NaAuF5 [P-1]; r2SCAN shifted to the HSE06 gap; static index of refraction (electronic only): 1.67; ε_inf: 2.79; 589 nm refractive index: 1.71; double refraction at long wavelengths: 0.105; Δn at 589 nm: 0.107; Abbe number V_d: 25
NaLiMnO3 [C2/m]; r2SCAN+U shifted to the HSE06 gap; static index of refraction (electronic only): 2.13; ε_inf: 4.54; 589 nm refractive index: 2.22; double refraction at long wavelengths: 0.184; Δn at 589 nm: 0.218; Abbe number V_d: 16